According to LAK on r2SCAN geometries, an In atom (neighbours O at 2.05, 2.12, 2.14, 2.17, 2.23 and 2.63 Å; nearest metal In at 3.13 Å; 2.89 Å from the defect) at interstitial H (charge +1; as a hydroxyl; nearest metals In at 2.3 Å, In at 2.6 Å, In at 2.7 Å, In at 2.9 Å and In at 3.3 Å) in amorphous multicomponent oxide with In, Ga and Zn cations in a mole ratio of 3:1:1 (remark: such values missed their lab check, which had only other elements; a learned potential made the glass; includes a lasting rearrangement of the glass) has a ¹¹⁵In C_Q of 208 MHz and an electric field gradient asymmetry parameter of 0.69.
According to HSE06, a complex of a silicon atom occupying a hafnium lattice site and an yttrium atom occupying a hafnium lattice site in hafnium oxide (HfO2) (Pca21) (charge 0, spin 1/2, about C1 symmetry, nucleus: Si with 4 O at 1.67 to 1.71 Å, part of the defect, 2.77 Å from the atom with the most spin) (remark: a lower, rearranged state exists; the electron may be partly the host's own; the isotropic part lacks core polarization) has a smallest-magnitude principal value of the ²⁹Si hyperfine tensor of 1.41 MHz, a middle principal silicon-29 HFC value by magnitude of 2.53 MHz and a largest-magnitude principal component of A(²⁹Si) of 2.57 MHz.